Simulation summary

| compound | symmetry | method | remark | net magnetic moment [μB per atom] |
|---|---|---|---|---|
| NaLuCdF6 | P3 | PBE0 | - | 0.00 |
| Bi2O2(NO2)Cl | Cmm2 | DFT (r2SCAN) | - | 0.00 |
| CePt5Pb | R-3 | DFT (r2SCAN) | - | 0.00 |
| FePdF5 | C2/c | r²SCAN+U | - | 0.00 |
| RbAg2NbS4 | C2 | DFT (r2SCAN) | - | 0.00 |
| LiPd6B | R-3 | DFT (r2SCAN) | - | 0.00 |
| CeMnSbO | P4/nmm | DFT (r2SCAN) | - | 0.00 |
| ThMn2B2 | I4/mmm | DFT (r2SCAN) | the magnetic order is undecided | 0.76 |
| Ra2BiPaO6 | R-3 | DFT (r2SCAN) | - | 0.00 |
| Ti8O11 | Cm | r²SCAN+U | - | 0.00 |
| KC3F | P-3m1 | r²SCAN+rVV10 | - | 0.00 |
| MgFe3O5 | Cmcm | r²SCAN+U | - | 0.00 |